First-principles data

1. clean Co(0001), surface Co atom (bonded to 9 Co, and to 2 F of the adsorbate; 0.1 Å above the adsorbate-free surface's top heavy atom) beside reacted ClF3 (split into Cl (on Co) and 3 × F (on Co)), coverage 1.19 per nm²: r²SCAN+rVV10 (remark: other products may be lower) shortest Co–Co bond 2.40 Å, Co-Co bond length (max) 2.57 Å, shortest Co–F bond length to the adsorbate 2.05 Å, longest surface–adsorbate Co–F bond 2.06 Å